{"compound": "the reaction MoHCp(CO)3* → MoH(CO)3* + (Cp)* on Mo(110)", "method": "harmonic transition-state theory on RPBE//rev-vdW-DF2", "remark": "it probably has a faster way to split; only an estimate, as no saddle converged; further bonds break past the saddle", "log₁₀ of the forward rate constant kf (s⁻¹) at 200 °C": -15.0, "log₁₀ of the forward rate constant kf (s⁻¹) at 300 °C": -10.2, "log₁₀ of the forward rate constant kf (s⁻¹) at 400 °C": -6.8, "log10 of the site-normalized backward rate constant in s⁻¹ at unit coverages, 300 °C": -11.1, "reactive sticking coefficient at 300 °C (log10)": -5.2}
{"compound": "the reaction CH3CH2C* → CH3CHC* + H* on Mo/Si-terminated tetragonal MoSi2(110)", "method": "harmonic transition-state theory on optB88-vdW//rev-vdW-DF2", "remark": "the same calculation in rev-vdW-DF2 missed its lab check on barriers", "log₁₀ of the forward rate constant kf (s⁻¹) at 200 °C": 7.1, "log₁₀ of the forward rate constant kf (s⁻¹) at 300 °C": 8.0, "log₁₀ of the forward rate constant kf (s⁻¹) at 400 °C": 8.7, "log10 of the site-normalized backward rate constant in s⁻¹ at unit coverages, 300 °C": 9.9}
{"compound": "the reaction Al(acac)Cl2* → AlCl2* + acac* on Al/Sc-terminated Al3Sc(111)", "system": "acac: acetylacetonate", "method": "harmonic transition-state theory on rev-vdW-DF2", "remark": "this method missed its lab check on barriers", "log₁₀ of the forward rate constant kf (s⁻¹) at 200 °C": 6.7, "log₁₀ of the forward rate constant kf (s⁻¹) at 300 °C": 8.0, "log₁₀ of the forward rate constant kf (s⁻¹) at 400 °C": 8.9, "log10 of the site-normalized backward rate constant in s⁻¹ at unit coverages, 300 °C": 9.8, "reactive sticking coefficient at 300 °C (log10)": 0.0}
{"compound": "splitting of surface-bound Mo(NH)I3 into surface-bound Mo(NH)I2 and one iodine adatom on the (001) face of beta-Mo2N terminated by molybdenum and nitrogen", "method": "harmonic transition-state theory on RPBE//rev-vdW-DF2", "remark": "the program warned about an electronic state", "log₁₀ of the forward rate constant kf (s⁻¹) at 200 °C": 12.0, "log₁₀ of the forward rate constant kf (s⁻¹) at 300 °C": 12.1, "log₁₀ of the forward rate constant kf (s⁻¹) at 400 °C": 12.1, "log10 of the site-normalized backward rate constant in s⁻¹ at unit coverages, 300 °C": 7.3}
{"compound": "reaction CuCl* → Cu* + Cl* on Al-terminated θ-CuAl2(001) precovered with 15.7 Al per nm²", "system": "1.46 nm² cell", "method": "harmonic transition-state theory on rev-vdW-DF2", "remark": "this method missed its lab check on clean surfaces' barriers; the surface itself rearranges; an adsorbed state may be short-lived; it may split as it lands", "log₁₀ of the forward rate constant kf (s⁻¹) at 200 °C": 11.9, "log₁₀ of the forward rate constant kf (s⁻¹) at 300 °C": 12.0, "log₁₀ of the forward rate constant kf (s⁻¹) at 400 °C": 12.1}
{"compound": "*RhCl(PF3)2 → *Rh(PF3)2 + *Cl over Rh(211)", "method": "harmonic transition-state theory on optB88-vdW//rev-vdW-DF2", "remark": "the same calculation in rev-vdW-DF2 missed its lab check on barriers; a bond is so stretched that an adsorbate may be little more than its pieces; it probably has a faster way to split", "log₁₀ of the forward rate constant kf (s⁻¹) at 200 °C": 11.6, "log₁₀ of the forward rate constant kf (s⁻¹) at 300 °C": 11.7, "log₁₀ of the forward rate constant kf (s⁻¹) at 400 °C": 11.8}
{"compound": "the reaction HCO* → CH* + O* on Ir(111) precovered with 5.8 CH per nm²", "system": "1.03 nm² cell", "method": "harmonic transition-state theory on r²SCAN+rVV10//rev-vdW-DF2", "remark": "the same calculation in rev-vdW-DF2 missed its lab check on clean surfaces' barriers; the barrier may be too high, as the path starts above the reactants' lowest state", "log₁₀ of the forward rate constant kf (s⁻¹) at 200 °C": -7.3, "log₁₀ of the forward rate constant kf (s⁻¹) at 300 °C": -3.7, "log₁₀ of the forward rate constant kf (s⁻¹) at 400 °C": -1.2, "log10 of the site-normalized backward rate constant in s⁻¹ at unit coverages, 300 °C": -1.8}
{"compound": "SiCl2F* dissociation to SiClF* + Cl* on Si-terminated IrSi(011) (cell axes ordered b < a < c)", "method": "harmonic transition-state theory on optB88-vdW//rev-vdW-DF2", "remark": "the same calculation in rev-vdW-DF2 missed its lab check on barriers", "log₁₀ of the forward rate constant kf (s⁻¹) at 200 °C": 12.4, "log₁₀ of the forward rate constant kf (s⁻¹) at 300 °C": 12.4, "log₁₀ of the forward rate constant kf (s⁻¹) at 400 °C": 12.5, "log10 of the site-normalized backward rate constant in s⁻¹ at unit coverages, 300 °C": 7.2}
{"compound": "reaction (Cp)* → cyclo[CCHCHCHCH]* + H* on N-terminated ε-TaN(10-11)", "method": "harmonic transition-state theory on rev-vdW-DF2", "remark": "this method missed its lab check on barriers", "log₁₀ of the forward rate constant kf (s⁻¹) at 200 °C": 6.0, "log₁₀ of the forward rate constant kf (s⁻¹) at 300 °C": 7.3, "log₁₀ of the forward rate constant kf (s⁻¹) at 400 °C": 8.2, "log10 of the site-normalized backward rate constant in s⁻¹ at unit coverages, 300 °C": 0.5}
{"compound": "CO(ads) → C(ads) + O(ads) on Pt(111)", "method": "harmonic transition-state theory on rev-vdW-DF2", "remark": "this method missed its lab check on barriers", "log₁₀ of the forward rate constant kf (s⁻¹) at 200 °C": -25.0, "log₁₀ of the forward rate constant kf (s⁻¹) at 300 °C": -18.5, "log₁₀ of the forward rate constant kf (s⁻¹) at 400 °C": -13.9, "log10 of the site-normalized backward rate constant in s⁻¹ at unit coverages, 300 °C": -2.5, "reactive sticking coefficient at 300 °C (log10)": -18.2}
{"compound": "the reaction CH2OH* → HCHO* + H* on Al-terminated γ-TiAl(110)", "method": "harmonic transition-state theory on r²SCAN+rVV10//rev-vdW-DF2", "remark": "the same calculation in rev-vdW-DF2 missed its lab check on barriers; the slab's lower magnetic state isn't used", "log₁₀ of the forward rate constant kf (s⁻¹) at 200 °C": 8.0, "log₁₀ of the forward rate constant kf (s⁻¹) at 300 °C": 8.8, "log₁₀ of the forward rate constant kf (s⁻¹) at 400 °C": 9.4, "log10 of the site-normalized backward rate constant in s⁻¹ at unit coverages, 300 °C": -4.1}
{"compound": "the reaction CHCHCO* + O* → CCHCO* + OH* on Co(0001)", "method": "harmonic transition-state theory on optB88-vdW//rev-vdW-DF2", "remark": "the same calculation in rev-vdW-DF2 missed its lab check on barriers", "log10 k_fwd (s⁻¹ per site, unit coverages) at 200 °C": 0.5, "log10 k_fwd (s⁻¹ per site, unit coverages) at 300 °C": 2.7, "log10 k_fwd (s⁻¹ per site, unit coverages) at 400 °C": 4.3, "log10 of the site-normalized backward rate constant in s⁻¹ at unit coverages, 300 °C": 5.6}
{"compound": "*CH3CHCH → *CH3CCH + *H over Ru(0001)", "method": "harmonic transition-state theory on optB88-vdW//rev-vdW-DF2", "remark": "the same calculation in rev-vdW-DF2 missed its lab check on barriers", "log₁₀ of the forward rate constant kf (s⁻¹) at 200 °C": 9.4, "log₁₀ of the forward rate constant kf (s⁻¹) at 300 °C": 10.0, "log₁₀ of the forward rate constant kf (s⁻¹) at 400 °C": 10.5, "log10 of the site-normalized backward rate constant in s⁻¹ at unit coverages, 300 °C": 5.1}
{"compound": "scission of surface-bound CH3NH into surface-bound CH3 and NH on the N/Ti termination of TiN(100)", "method": "harmonic transition-state theory on r²SCAN+rVV10//rev-vdW-DF2", "remark": "the same calculation in rev-vdW-DF2 missed its lab check on barriers", "log₁₀ of the forward rate constant kf (s⁻¹) at 200 °C": -12.0, "log₁₀ of the forward rate constant kf (s⁻¹) at 300 °C": -7.6, "log₁₀ of the forward rate constant kf (s⁻¹) at 400 °C": -4.5, "log10 of the site-normalized backward rate constant in s⁻¹ at unit coverages, 300 °C": -4.8}
{"compound": "*Al(N(CH3)2)2(Me-amd) → *Al(N(CH3)2)2 + *Me-amd over IrAl(110) (Al/Ir-terminated)", "system": "Me-amd: N,N'-dimethylacetamidinate", "method": "harmonic transition-state theory on optB88-vdW//rev-vdW-DF2", "remark": "the same calculation in rev-vdW-DF2 missed its lab check on barriers", "log₁₀ of the forward rate constant kf (s⁻¹) at 200 °C": 5.4, "log₁₀ of the forward rate constant kf (s⁻¹) at 300 °C": 6.8, "log₁₀ of the forward rate constant kf (s⁻¹) at 400 °C": 7.8, "log10 of the site-normalized backward rate constant in s⁻¹ at unit coverages, 300 °C": 4.5, "reactive sticking coefficient at 300 °C (log10)": 0.0}
{"compound": "reaction SiCl2OC(CH3)(CHC(CH3)(O))* → acac* + SiCl2* on Ni/Si-terminated NiSi(010) (axes b < a < c)", "system": "acac: acetylacetonate", "method": "harmonic transition-state theory on optB88-vdW//rev-vdW-DF2", "remark": "the same calculation in rev-vdW-DF2 missed its lab check on barriers; the barrier may be too low, as DFT didn't follow the whole path", "log₁₀ of the forward rate constant kf (s⁻¹) at 200 °C": 9.6, "log₁₀ of the forward rate constant kf (s⁻¹) at 300 °C": 10.1, "log₁₀ of the forward rate constant kf (s⁻¹) at 400 °C": 10.5, "log10 of the site-normalized backward rate constant in s⁻¹ at unit coverages, 300 °C": 4.9}
{"compound": "reaction Zr(N(CH3)2)* → Zr* + N(CH3)2* on Si-terminated ZrSi2(021) (axes c < a < b)", "method": "harmonic transition-state theory on optB88-vdW//rev-vdW-DF2", "remark": "the same calculation in rev-vdW-DF2 missed its lab check on barriers; the barrier may be too low, as DFT didn't follow the whole path", "log₁₀ of the forward rate constant kf (s⁻¹) at 200 °C": -3.6, "log₁₀ of the forward rate constant kf (s⁻¹) at 300 °C": -1.0, "log₁₀ of the forward rate constant kf (s⁻¹) at 400 °C": 0.9, "log10 of the site-normalized backward rate constant in s⁻¹ at unit coverages, 300 °C": 2.4}
{"compound": "reaction Ni(dmap)* → Ni(CH3N(CH2)CH2CH(CH3)O)* + H* on Ni-terminated δ-Ni2Si(100) (axes b < a < c)", "system": "dmap: 1-dimethylamino-2-propoxide", "method": "harmonic transition-state theory on r²SCAN+rVV10//rev-vdW-DF2", "remark": "the same calculation in rev-vdW-DF2 missed its lab check on barriers; the barrier may be too low, as DFT didn't follow the whole path", "log₁₀ of the forward rate constant kf (s⁻¹) at 200 °C": 3.6, "log₁₀ of the forward rate constant kf (s⁻¹) at 300 °C": 5.3, "log₁₀ of the forward rate constant kf (s⁻¹) at 400 °C": 6.5, "log10 of the site-normalized backward rate constant in s⁻¹ at unit coverages, 300 °C": 8.0}
{"compound": "splitting of chemisorbed CH2NH2 into adsorbed CHNH2 and a hydrogen adatom on Si-terminated NbSi2(10-12)", "method": "harmonic transition-state theory on r²SCAN+rVV10//rev-vdW-DF2", "remark": "the same calculation in rev-vdW-DF2 missed its lab check on barriers; the surface itself rearranges", "log₁₀ of the forward rate constant kf (s⁻¹) at 200 °C": 1.9, "log₁₀ of the forward rate constant kf (s⁻¹) at 300 °C": 3.8, "log₁₀ of the forward rate constant kf (s⁻¹) at 400 °C": 5.2, "log10 of the site-normalized backward rate constant in s⁻¹ at unit coverages, 300 °C": 4.8}
{"compound": "the reaction CNH* → NH* + C* on Si-terminated NiSi2(111)", "method": "harmonic transition-state theory on r²SCAN+rVV10//rev-vdW-DF2", "remark": "the same calculation in rev-vdW-DF2 missed its lab check on barriers; the surface itself rearranges", "log₁₀ of the forward rate constant kf (s⁻¹) at 200 °C": -6.9, "log₁₀ of the forward rate constant kf (s⁻¹) at 300 °C": -3.4, "log₁₀ of the forward rate constant kf (s⁻¹) at 400 °C": -1.0}
{"compound": "scission of surface-bound Al(CH2CHCH2)(CH3) into surface-bound Al(CH2CHCH2) and CH3 on the Al/Rh termination of RhAl(110)", "method": "harmonic transition-state theory on r²SCAN+rVV10//rev-vdW-DF2", "remark": "the same calculation in rev-vdW-DF2 missed its lab check on barriers", "log₁₀ of the forward rate constant kf (s⁻¹) at 200 °C": 2.8, "log₁₀ of the forward rate constant kf (s⁻¹) at 300 °C": 4.7, "log₁₀ of the forward rate constant kf (s⁻¹) at 400 °C": 6.1, "log10 of the site-normalized backward rate constant in s⁻¹ at unit coverages, 300 °C": 7.9}
{"compound": "reaction Al(EtCp)I* → Al(EtCp)* + I* on Al/Co-terminated CoAl(110)", "method": "harmonic transition-state theory on optB88-vdW//rev-vdW-DF2", "remark": "the same calculation in rev-vdW-DF2 missed its lab check on barriers; an earlier saddle may be higher", "log₁₀ of the forward rate constant kf (s⁻¹) at 200 °C": 6.6, "log₁₀ of the forward rate constant kf (s⁻¹) at 300 °C": 7.5, "log₁₀ of the forward rate constant kf (s⁻¹) at 400 °C": 8.2, "log10 of the site-normalized backward rate constant in s⁻¹ at unit coverages, 300 °C": 2.0}
{"compound": "the reaction COOH* → CO2* + H* on Si-terminated Mo5Si3(110)", "method": "harmonic transition-state theory on r²SCAN+rVV10//rev-vdW-DF2", "remark": "the same calculation in rev-vdW-DF2 missed its lab check on barriers", "log₁₀ of the forward rate constant kf (s⁻¹) at 200 °C": 3.8, "log₁₀ of the forward rate constant kf (s⁻¹) at 300 °C": 5.4, "log₁₀ of the forward rate constant kf (s⁻¹) at 400 °C": 6.5, "log10 of the site-normalized backward rate constant in s⁻¹ at unit coverages, 300 °C": 1.3}
{"compound": "scission of surface-bound Co(CH2CHCH2)(CO)3 into surface-bound Co(CO)3 and CH2CHCH2 on the Co/Si termination of CoSi(100)", "method": "harmonic transition-state theory on optB88-vdW//rev-vdW-DF2", "remark": "the same calculation in rev-vdW-DF2 missed its lab check on barriers", "log₁₀ of the forward rate constant kf (s⁻¹) at 200 °C": 2.2, "log₁₀ of the forward rate constant kf (s⁻¹) at 300 °C": 4.2, "log₁₀ of the forward rate constant kf (s⁻¹) at 400 °C": 5.7, "log10 of the site-normalized backward rate constant in s⁻¹ at unit coverages, 300 °C": -11.4, "reactive sticking coefficient at 300 °C (log10)": 0.0}